DFT results

Within DFT (PBEsol), the (001) Au3In surface (No. 59) (10.3 Å film) is found to have a mean distance to the nearest neighbour of 2.836 Å, a distance between the film's outermost nuclei of 8.391 Å and a shortest distance between two atoms of 2.816 Å.

Within DFT (PBE), the (100) LaCeO2Te surface (No. 107) (4.1 Å film) is found to have a mean distance to the nearest neighbour of 2.436 Å, a distance between the film's outermost nuclei of 3.737 Å and a shortest distance between two atoms of 2.213 Å.

the (001) TiSe surface (No. 62) (6.2 Å film) was studied in DFT (PBEsol), where its mean distance to the nearest neighbour equals 2.522 Å, its distance between the film's outermost nuclei equals 5.092 Å and its shortest distance between two atoms equals 2.504 Å.

Within DFT (PBE), the (110) Cs2Au2Br3Cl3 surface (No. 42) (8.0 Å film) (remark: doubtful: the k-mesh, or the interpolation on it, may be too coarse) is found to have a mean distance to the nearest neighbour of 2.647 Å and a shortest distance between two atoms of 2.329 Å.

Within DFT (PBEsol), the (100) D022-TiGa3 surface (3.7 Å film) is found to have a mean distance to the nearest neighbour of 2.602 Å, a distance between the film's outermost nuclei of 2.102 Å and a shortest distance between two atoms of 2.580 Å.

Within rev-vdW-DF2, an isolated sheet of ordered Sn0.5Ge0.5S (No. 26) (2 layers) is found to have a mean distance to the nearest neighbour of 2.500 Å, a height between the outermost atoms of 8.213 Å and a mean spacing of the layers of 5.426 Å.

Within DFT (PBE), the (100) RuGeS surface (No. 31) (4.5 Å film) is found to have a mean distance to the nearest neighbour of 2.340 Å, a distance between the film's outermost nuclei of 3.318 Å and a shortest distance between two atoms of 2.278 Å.

Within DFT (PBEsol), a thin (110)-oriented layer of RuRhAl2 (about 10 Å thick, with Si for the outermost Al) is found to have a mean distance to the nearest neighbour of 2.508 Å, a height between the outermost atoms of 8.384 Å and a distance from a replaced site to the nearest atom of the rest of the film of 2.440 Å.

the (11-20) Hg2PBr surface (No. 160) (6.5 Å film) was studied in DFT (PBE), where its mean distance to the nearest neighbour equals 2.476 Å, its distance between the film's outermost nuclei equals 4.965 Å and its shortest distance between two atoms equals 2.403 Å.

The (11-20) surface of HfTaN2 (P-6m2) (6.1 Å film) was studied in DFT (PBE), where its mean distance to the nearest neighbour equals 2.095 Å, its distance between the film's outermost nuclei equals 4.519 Å and its shortest distance between two atoms equals 2.003 Å.

the (110) 3C-GaP surface (7.8 Å film) was studied in DFT (PBE), where its mean distance to the nearest neighbour equals 2.357 Å, its distance between the film's outermost nuclei equals 6.277 Å and its shortest distance between two atoms equals 2.345 Å.

the (10-10) NaBaP surface (No. 189) (6.8 Å film) was studied in DFT (PBEsol), where its mean distance to the nearest neighbour equals 2.968 Å, its distance between the film's outermost nuclei equals 5.634 Å and its shortest distance between two atoms equals 2.890 Å.

Within DFT (PBEsol), the (0001) hexagonal close-packed Pd surface (6.8 Å film) is found to have a mean distance to the nearest neighbour of 2.725 Å, a distance between the film's outermost nuclei of 4.532 Å and a shortest distance between two atoms of 2.725 Å.

An isolated sheet of LaOBiS2 (No. 129) (2 layers) was studied in PBE+D3(BJ), where its mean distance to the nearest neighbour equals 2.515 Å, its height between the outermost atoms equals 24.84 Å and its mean spacing of the layers equals 13.92 Å.

the (110) ordered Zr0.5Ti0.5N surface (No. 123) (8.8 Å film) was studied in DFT (PBEsol), where its mean distance to the nearest neighbour equals 2.106 Å, its distance between the film's outermost nuclei equals 6.772 Å and its shortest distance between two atoms equals 1.980 Å.

An isolated sheet of TaWS4 (No. 8) (4 layers) was studied in PBE+D3(BJ), where its mean distance to the nearest neighbour equals 2.423 Å, its height between the outermost atoms equals 20.95 Å and its mean spacing of the layers equals 5.930 Å.

Within DFT (PBE), the (010) ordered Ta0.5Nb0.5P2 surface (No. 8) (6.6 Å film) is found to have a mean distance to the nearest neighbour of 2.395 Å, a distance between the film's outermost nuclei of 5.015 Å and a shortest distance between two atoms of 2.187 Å.

Within DFT (PBEsol), the (010) surface of InGaAlP3 (Imm2) (7.9 Å film) is found to have a mean distance to the nearest neighbour of 2.373 Å, a distance between the film's outermost nuclei of 6.472 Å and a shortest distance between two atoms of 2.329 Å.

Within r2SCAN meta-GGA, the (11-20) ordered Hg0.5Mg0.5Te surface (No. 160) (6.9 Å film) is found to have a mean distance to the nearest neighbour of 2.766 Å, a distance between the film's outermost nuclei of 5.078 Å and a shortest distance between two atoms of 2.740 Å.

Within DFT (PBEsol), the (11-20) AuInTe2 surface (No. 160) (4.5 Å film) is found to have a mean distance to the nearest neighbour of 2.698 Å, a distance between the film's outermost nuclei of 3.362 Å and a shortest distance between two atoms of 2.623 Å.

An isolated sheet of paraguanajuatite (Bi2Se3) (1 layer) was studied in PBE+D3(BJ), where its mean distance to the nearest neighbour equals 2.901 Å, its height between the outermost atoms equals 7.042 Å and its lattice constant a equals 4.123 Å.

the (001) BaNi2As2 surface (No. 12) (11.7 Å film) was studied in DFT (PBEsol), where its mean distance to the nearest neighbour equals 2.482 Å, its distance between the film's outermost nuclei equals 10.67 Å and its shortest distance between two atoms equals 2.259 Å.

Within DFT (PBEsol), the (100) alpha-cristobalite GeO2 surface (No. 92) (9.9 Å film) is found to have a mean distance to the nearest neighbour of 1.770 Å, a distance between the film's outermost nuclei of 7.250 Å and a shortest distance between two atoms of 1.757 Å.

The (11-20) surface of SnGe2Se3 (P3m1) (8.0 Å film) was studied in DFT (PBEsol), where its mean distance to the nearest neighbour equals 2.610 Å, its distance between the film's outermost nuclei equals 6.053 Å and its shortest distance between two atoms equals 2.553 Å.